Q: What does rev-vdW-DF2 give for the reaction Ni(Me-amd)2* → Ni(Me-amd)* + Me-amd* on Al/Ni-terminated NiAl(110) precovered with 1.8 CH3CH(CH2)CH3 per nm² (1.64 nm² cell, Me-amd: N,N'-dimethylacetamidinate)?
A: The breaking Ni-N bond distance at the TS is 2.89 Å, the absolute value of the transition-state imaginary frequency, frozen slab is 92 cm^-1, the net Bader charge on the adsorbate in the activated complex is -1.62 e and the zero-point energy correction to the forward activation energy is -0.05 eV.